BaSbO3 (space group Fm-3m), (311) surface | DFT (r2SCAN) | specific surface energy 0.35 J m-2
MgGeO3 ilmenite(0001) | DFT (r2SCAN) | specific surface energy 1.14 J m-2